Simulation summary

grain-boundary diffusion of O along the Σ11 (113)[1-10] symmetric tilt boundary of fcc Ir was studied in RPBE (remark: the same calculation in r2SCAN missed its lab check), where its relative energy of substitutional O, referenced to the most stable O state there equals 0.00 eV and its E(O_i) − E(most stable O state there) equals 0.62 eV.